Simulation summary

We ran PBEsol on NiTi martensite (001) (9.3 Å film) and found that its density of states within about 0.2 eV of the Fermi level is 0.800 states/eV per atom.
When V<sub>2</sub>Rh<sub>3</sub> [Immm, no. 71] is calculated with HISS, the density of states within about 0.2 eV of the Fermi level is 0.614 states/eV per atom.